| crystal | space group | theory | remark | enthalpy of mixing ΔH_mix from the Fm-3m end members Mg2C and Cd2C [meV/atom] |
|---|---|---|---|---|
| MgCd7C4 | P-43m | HISS | doubtful: the cell and its end members may not have kept one structure | -6.305 |